Calculated properties

Bi2CrSbS6 (space group #11)
functional: r2SCAN+rVV10
remark: the magnetic order is undecided
net spin moment: 0.30 Bohr magnetons per atom

Rh2PdSi3 (space group Pnma)
functional: DFT-r2SCAN
cell volume per atom: 14.1 Å³/atom